Calculated properties

Q: What does DFT-r2SCAN give for La₄Ni₃Pb₄ (R3, No. 146)?
A: The magnetic moment per atom is 0.0 μ_B/atom.

Q: What does DFT-r2SCAN give for Nb₂Co₃Ga (P6₃/mmc, No. 194)?
A: The crystallographic density D_x is 8.72 g/cm³, the energy relative to competing phases is 55 meV per atom, the atomisation energy per atom is 5.20 eV atom⁻¹ and the N(E_F) is 0.70 per eV per atom.